First-principles data

Li2PdBr4 in Cmce, start: HSE06 by G0W0 from HSE06 (with r²SCAN's spin-orbit coupling added) => least direct gap by G0W0 from HSE06 with spin-orbit coupling 2.78 eV, excess of the least direct gap over the band gap by G0W0 from HSE06 with spin-orbit coupling 0.00 eV